Calculated properties

Within DFT (r2SCAN), the recoil ejection of Al(NH2) from the surface of AlN(0001), with NH2 on three in four of the top Al atoms and NH3 on the rest (kick along the outward normal to the group Al(NH2) as a whole, which has 3 Al-N bonds to the surface and whose Al lies 2.42 Å below the highest atom, 1.00 nm² cell at 0 K) is found to have a mean length of its Al-N bonds to the surface before the kick of 1.90 Å, an Al-N bond distance internal to the group, pre-kick of 1.86 Å, a mean N-H bond length within the group before the kick of 1.01 Å, a total Bader charge of the group before recoil of 1.62 e, a q(Al) of the kicked atom (Bader partitioning, before recoil) of 2.40 e and a mean Bader charge on the bonded N neighbors before the kick of -2.39 e.